Simulation summary

Zn-Ga-Al compound Zn$_{2}$Ga$_{8}$Al$_{3}$ [Cmmm] by r2SCAN → nearest-neighbour Zn–Ga distance 2.54 angstrom, nearest-neighbour Ga–Al distance 2.68 angstrom